DFT results

When holes in BaSi2O2N2 (Pbcn) is calculated with HSE06 + SOC, the S at carrier concentration 1e+18 cm⁻³ and T = 600 K is 689 uV/K, the S at carrier concentration 1e+19 cm⁻³ and T = 600 K is 491 uV/K, the S at carrier concentration 1e+20 cm⁻³ and T = 600 K is 297 uV/K and the S at carrier concentration 1e+21 cm⁻³ and T = 600 K is 136 uV/K.
We ran HSE06 + SOC on electrons in MgCd2S3 (Cmc21) and found that its S at carrier concentration 1e+18 cm⁻³ and T = 600 K is -391 uV/K, its S at carrier concentration 1e+19 cm⁻³ and T = 600 K is -202 uV/K and its S at carrier concentration 1e+20 cm⁻³ and T = 600 K is -66 uV/K.
We ran r²SCAN + SOC on electrons in CsPbBr3 (P4/mbm) and found that its S at carrier concentration 1e+18 cm⁻³ and T = 600 K is -391 uV/K, its S at carrier concentration 1e+19 cm⁻³ and T = 600 K is -205 uV/K and its S at carrier concentration 1e+20 cm⁻³ and T = 600 K is -77 uV/K.
When electrons in LiYbSb (Pnma) is calculated with r²SCAN + SOC (remark: The undoped crystal's own electrons and holes change the coefficient by 10 μV/K or more up to 10²¹ per cm³ at 300 K, up to 10²¹ at 600 K and up to 10²¹ at 900 K, and the second set's often at heavier doping and lower temperature too. Those values hang on the overlap, and on giving electrons and holes the same relaxation time. r2SCAN can close a real gap), the S at carrier concentration 1e+18 cm⁻³ and T = 600 K is -78 uV/K, the S at carrier concentration 1e+19 cm⁻³ and T = 600 K is -77 uV/K, the S at carrier concentration 1e+20 cm⁻³ and T = 600 K is -77 uV/K and the S at carrier concentration 1e+21 cm⁻³ and T = 600 K is -67 uV/K.
When electrons in ordered GaSb0.125As0.875 (F-43m) is calculated with HSE06 + SOC, the S at carrier concentration 1e+18 cm⁻³ and T = 600 K is -241 uV/K and the S at carrier concentration 1e+19 cm⁻³ and T = 600 K is -96 uV/K.
When holes in Ba2TiSe4 (P21/m) is calculated with r²SCAN + SOC, the S at carrier concentration 1e+18 cm⁻³ and T = 600 K is 697 uV/K, the S at carrier concentration 1e+19 cm⁻³ and T = 600 K is 499 uV/K, the S at carrier concentration 1e+20 cm⁻³ and T = 600 K is 301 uV/K and the S at carrier concentration 1e+21 cm⁻³ and T = 600 K is 106 uV/K.
We ran r²SCAN + SOC on holes in GaBF4 (Pnma) (remark: The holes are so heavy that they may hop rather than move in bands, which the calculation assumes) and found that its S at carrier concentration 1e+18 cm⁻³ and T = 600 K is 837 uV/K, its S at carrier concentration 1e+19 cm⁻³ and T = 600 K is 639 uV/K, its S at carrier concentration 1e+20 cm⁻³ and T = 600 K is 440 uV/K and its S at carrier concentration 1e+21 cm⁻³ and T = 600 K is 243 uV/K.
We ran HSE06 + SOC on electrons in ZnO (R3m) and found that its S at carrier concentration 1e+19 cm⁻³ and T = 600 K is -215 uV/K and its S at carrier concentration 1e+20 cm⁻³ and T = 600 K is -72 uV/K.
We ran HSE on electrons in KPrTe2 (R-3m) and found that its S at carrier concentration 1e+18 cm⁻³ and T = 600 K is -613 uV/K, its S at carrier concentration 1e+19 cm⁻³ and T = 600 K is -416 uV/K, its S at carrier concentration 1e+20 cm⁻³ and T = 600 K is -225 uV/K and its S at carrier concentration 1e+21 cm⁻³ and T = 600 K is -79 uV/K.
We ran r²SCAN + SOC on holes in BiInO3 (R3c) and found that its S at carrier concentration 1e+18 cm⁻³ and T = 600 K is 837 uV/K, its S at carrier concentration 1e+19 cm⁻³ and T = 600 K is 638 uV/K, its S at carrier concentration 1e+20 cm⁻³ and T = 600 K is 440 uV/K and its S at carrier concentration 1e+21 cm⁻³ and T = 600 K is 242 uV/K.
We ran HSE06 + SOC on holes in RbAuF6 (R-3) (remark: The holes are so heavy that they may hop rather than move in bands, which the calculation assumes) and found that its S at carrier concentration 1e+18 cm⁻³ and T = 600 K is 853 uV/K, its S at carrier concentration 1e+19 cm⁻³ and T = 600 K is 654 uV/K, its S at carrier concentration 1e+20 cm⁻³ and T = 600 K is 456 uV/K and its S at carrier concentration 1e+21 cm⁻³ and T = 600 K is 253 uV/K.
We ran HSE06 + SOC on electrons in La2Si2O7 (P21/c) and found that its S at carrier concentration 1e+18 cm⁻³ and T = 600 K is -512 uV/K, its S at carrier concentration 1e+19 cm⁻³ and T = 600 K is -317 uV/K, its S at carrier concentration 1e+20 cm⁻³ and T = 600 K is -141 uV/K and its S at carrier concentration 1e+21 cm⁻³ and T = 600 K is -59 uV/K.
When electrons in CaH2P2O7 (C2/c) is calculated with r²SCAN + SOC, the S at carrier concentration 1e+18 cm⁻³ and T = 600 K is -502 uV/K, the S at carrier concentration 1e+19 cm⁻³ and T = 600 K is -306 uV/K and the S at carrier concentration 1e+20 cm⁻³ and T = 600 K is -130 uV/K.
When electrons in Y3Ag3TeS8 (R-3m) is calculated with r²SCAN + SOC, the S at carrier concentration 1e+18 cm⁻³ and T = 600 K is -611 uV/K, the S at carrier concentration 1e+19 cm⁻³ and T = 600 K is -413 uV/K, the S at carrier concentration 1e+20 cm⁻³ and T = 600 K is -221 uV/K and the S at carrier concentration 1e+21 cm⁻³ and T = 600 K is -57 uV/K.
When electrons in TlH5P2O8 (C2/c) is calculated with r²SCAN + SOC, the S at carrier concentration 1e+18 cm⁻³ and T = 600 K is -725 uV/K, the S at carrier concentration 1e+19 cm⁻³ and T = 600 K is -526 uV/K, the S at carrier concentration 1e+20 cm⁻³ and T = 600 K is -329 uV/K and the S at carrier concentration 1e+21 cm⁻³ and T = 600 K is -138 uV/K.
We ran r²SCAN + SOC on holes in NaSbP2S6 (P21) and found that its S at carrier concentration 1e+18 cm⁻³ and T = 600 K is 703 uV/K, its S at carrier concentration 1e+19 cm⁻³ and T = 600 K is 505 uV/K, its S at carrier concentration 1e+20 cm⁻³ and T = 600 K is 310 uV/K and its S at carrier concentration 1e+21 cm⁻³ and T = 600 K is 135 uV/K.
When electrons in Al2GeO (I-42d) is calculated with HSE06 + SOC, the S at carrier concentration 1e+18 cm⁻³ and T = 600 K is 10 uV/K, the S at carrier concentration 1e+19 cm⁻³ and T = 600 K is 8 uV/K, the S at carrier concentration 1e+20 cm⁻³ and T = 600 K is -22 uV/K and the S at carrier concentration 1e+21 cm⁻³ and T = 600 K is -31 uV/K.
When electrons in Li5NCl2 (R-3m) is calculated with r²SCAN + SOC, the S at carrier concentration 1e+18 cm⁻³ and T = 600 K is -594 uV/K, the S at carrier concentration 1e+19 cm⁻³ and T = 600 K is -396 uV/K, the S at carrier concentration 1e+20 cm⁻³ and T = 600 K is -209 uV/K and the S at carrier concentration 1e+21 cm⁻³ and T = 600 K is -72 uV/K.
We ran r²SCAN + SOC on holes in TbAuGe (P63mc) (remark: The undoped crystal's own electrons and holes change the coefficient by 10 μV/K or more up to 10²⁰ per cm³ at 300 K, up to 10²⁰ at 600 K and up to 10²⁰ at 900 K, and the second set's often at heavier doping and lower temperature too. Those values, of which some even have their sign reversed, hang on the overlap, and on giving electrons and holes the same relaxation time. r2SCAN can close a real gap. In the DFT code and without spin-orbit coupling, HSE06 gives these bands no gap) and found that its S at carrier concentration 1e+18 cm⁻³ and T = 600 K is -24 uV/K, its S at carrier concentration 1e+19 cm⁻³ and T = 600 K is -22 uV/K, its S at carrier concentration 1e+20 cm⁻³ and T = 600 K is -9 uV/K and its S at carrier concentration 1e+21 cm⁻³ and T = 600 K is 30 uV/K.
When electrons in hexagonal WSi2 (P6222) is calculated with r²SCAN + SOC (remark: The undoped crystal's own electrons and holes change the coefficient by 10 μV/K or more up to 10¹⁹ per cm³ at 300 K, up to 10²⁰ at 600 K and up to 10²⁰ at 900 K, and the second set's often at heavier doping and lower temperature too. Those values, of which some even have their sign reversed, hang on the gap, and on giving electrons and holes the same relaxation time. HSE06 gives these bands a gap of 0.41 eV), the S at carrier concentration 1e+18 cm⁻³ and T = 600 K is -15 uV/K, the S at carrier concentration 1e+19 cm⁻³ and T = 600 K is -58 uV/K, the S at carrier concentration 1e+20 cm⁻³ and T = 600 K is -189 uV/K and the S at carrier concentration 1e+21 cm⁻³ and T = 600 K is -117 uV/K.
When electrons in BaSrYNbO6 (P-1) is calculated with r²SCAN + SOC, the S at carrier concentration 1e+18 cm⁻³ and T = 600 K is -721 uV/K, the S at carrier concentration 1e+19 cm⁻³ and T = 600 K is -523 uV/K, the S at carrier concentration 1e+20 cm⁻³ and T = 600 K is -327 uV/K and the S at carrier concentration 1e+21 cm⁻³ and T = 600 K is -146 uV/K.
When electrons in Sn2GeF6 (P-1) is calculated with HSE06 + SOC, the S at carrier concentration 1e+18 cm⁻³ and T = 600 K is -622 uV/K, the S at carrier concentration 1e+19 cm⁻³ and T = 600 K is -424 uV/K, the S at carrier concentration 1e+20 cm⁻³ and T = 600 K is -234 uV/K and the S at carrier concentration 1e+21 cm⁻³ and T = 600 K is -82 uV/K.
We ran HSE06 + SOC on electrons in TaSbO4 (Pnna) and found that its S at carrier concentration 1e+18 cm⁻³ and T = 600 K is -730 uV/K, its S at carrier concentration 1e+19 cm⁻³ and T = 600 K is -532 uV/K, its S at carrier concentration 1e+20 cm⁻³ and T = 600 K is -336 uV/K and its S at carrier concentration 1e+21 cm⁻³ and T = 600 K is -152 uV/K.
When electrons in β-LaSc3(BO3)4 is calculated with r²SCAN + SOC (remark: The electrons are so heavy that they may hop rather than move in bands, which the calculation assumes), the S at carrier concentration 1e+18 cm⁻³ and T = 600 K is -910 uV/K, the S at carrier concentration 1e+19 cm⁻³ and T = 600 K is -713 uV/K, the S at carrier concentration 1e+20 cm⁻³ and T = 600 K is -514 uV/K and the S at carrier concentration 1e+21 cm⁻³ and T = 600 K is -317 uV/K.